DFT results

At the r2SCAN+rVV10 level, the band of the Si-O stretch of OH bonded to Si (mixed with the bend of OH bonded to Si; motion of the slab's own bonds; 5 modes per cell) at the reacting site before the step O-H* + Ru(EtCp)(dmpd) → O-Ru(dmpd)* + EtCpH (dmpd = 2,4-dimethylpentadienyl) on α-cristobalite SiO2(101) slab bearing 4.9 single silanols (≡Si-OH) per square nanometer of surface (1.6 nm² supercell) shows an average bond length for the stretching mode of 1.630 Å, a Cartesian harmonic force constant k coupling the two atoms along their bond of 26.4 eV/Å² and a band composition (share of the assigned motion) of 51 %.